## Y2GeSiO7 (space group Cm), +1% biaxial strain in the (010) plane
GGA-PBE results
remark: doubtful
directional harmonic mean hole mass ⟨1/mh*⟩⁻¹: 2.598 mₑ